Task: estimate the PBEsol result for perovskite BaTiO3 with 3 Zr for Ti in 8 formula units (one quasi-random cell, stress-free, space group Cm) (remark: not checked against measurements).
Answer: min. optical phonon freq. at Γ (40 atoms/cell, no NAC) 72 1/cm and highest Γ-point optical phonon frequency (40-atom cell, without LO-TO splitting) 827 1/cm

Task: estimate the PBEsol result for (In + V)-doped rutile TiO2 (8-f.u. cell, Ti sites substituted with 1 In and 1 V) (energetically preferred among sampled configurations, mechanically free, P1 structure) (remark: not checked against measurements).
Answer: min. optical phonon freq. at Γ (24 atoms/cell, no NAC) 87 1/cm and highest Γ-point optical phonon frequency (24-atom cell, without LO-TO splitting) 822 1/cm

Q: What does PBEsol give for anatase TiO2 with 1 Ga for Ti and 1 interstitial Li in 8 formula units (lowest arrangement found, stress-free, space group P222) (remark: not checked against measurements)?
A: The min. optical phonon freq. at Γ (25 atoms/cell, no NAC) is 62 1/cm and the highest Γ-point optical phonon frequency (25-atom cell, without LO-TO splitting) is 796 1/cm.

Task: estimate the PBEsol result for TiO2 in the anatase structure (epitaxial (112) film, -1% in-plane biaxial strain, C2/c symmetry) (remark: not checked against measurements).
Answer: min. optical phonon freq. at Γ (24 atoms/cell, no NAC) 69 1/cm and highest Γ-point optical phonon frequency (24-atom cell, without LO-TO splitting) 815 1/cm

Q: What does PBEsol give for a SrTiO3–BaTiO3 perovskite superlattice with (111) orientation (periodic 1/1 stack of cation planes, vanishing stress tensor, sp. gr. R3m) (remark: not checked against measurements)?
A: The min. optical phonon freq. at Γ (40 atoms/cell, no NAC) is 85 1/cm and the highest Γ-point optical phonon frequency (40-atom cell, without LO-TO splitting) is 794 1/cm.

Q: What does PBEsol give for SrZrO3 (perovskite) (epitaxial (111) film, +2% in-plane biaxial strain, P21/c symmetry) (remark: not checked against measurements)?
A: The min. optical phonon freq. at Γ (20 atoms/cell, no NAC) is 90 1/cm and the highest Γ-point optical phonon frequency (20-atom cell, without LO-TO splitting) is 754 1/cm.

Q: What does PBEsol give for a (100) superlattice of rutile TiO2 and SiO2 (7 and 1 cation planes in turn, stress-free, space group P2/m) (remark: not checked against measurements)?
A: The min. optical phonon freq. at Γ (48 atoms/cell, no NAC) is 66 1/cm and the highest Γ-point optical phonon frequency (48-atom cell, without LO-TO splitting) is 852 1/cm.

Task: estimate the PBEsol result for Zr-substituted perovskite SrTiO3 (1 Zr on Ti sites per 4 formula units) (cell and ions fully relaxed at 0 GPa, P1) (remark: not checked against measurements).
Answer: min. optical phonon freq. at Γ (20 atoms/cell, no NAC) 31 1/cm and highest Γ-point optical phonon frequency (20-atom cell, without LO-TO splitting) 816 1/cm